First-principles data

Ir7Al(110) surface (Fm-3m); DFT-r2SCAN; work function 4.92 eV
Ru5CuAl6 (Immm), (112) surface; RPBE; work function 4.40 eV